| formula | symmetry | functional | reflectance (450 nm) [%] | reflectance (550 nm) [%] | reflectance (633 nm) [%] | reflectance (650 nm) [%] |
|---|---|---|---|---|---|---|
| GaRh7 | Fm-3m, cubic | DFT (r2SCAN) | 71 | 78 | 81 | 81 |
| AgAl4Mg | C2/m, monoclinic | DFT (r2SCAN) | 83 | 78 | 77 | 77 |
| Ru5W | Amm2, orthorhombic | DFT (r2SCAN) | 67 | 66 | 65 | 65 |
| CaTiPt2Al | I-4m2 | DFT (r2SCAN) | 50 | 50 | 47 | 46 |